The recoil ejection of HfCl from the surface of hydroxylated monoclinic HfO2(001), with 7.6 bridging OH per nm², then modified (OH replaced by Cl: 0.9 per nm²) (outward-normal kick to the whole HfCl group incl. shared ligands, 5 Hf-O and 1 Cl-Hf bonds to the surface, Hf 1.80 Å below the highest atom, 1.06 nm² cell, 0 K, one trajectory, 18.21 eV recoil, departing fragment = kicked atoms plus ligands that stayed on them, minus any that broke away) was studied in r2SCAN molecular dynamics (remark: may be off, as the trajectory didn't conserve energy well), where its decelerating force on the departing fragment at 13.3 fs equals 5.90 eV/Å, its decelerating force on the departing fragment at 26.8 fs equals 5.62 eV/Å, its decelerating force on the departing fragment at 41.8 fs equals 5.61 eV/Å, its decelerating force on the departing fragment at 59.8 fs equals 5.54 eV/Å, its decelerating force on the departing fragment at 80.8 fs equals 6.14 eV/Å and its decelerating force on the departing fragment at 107.8 fs equals 1.56 eV/Å.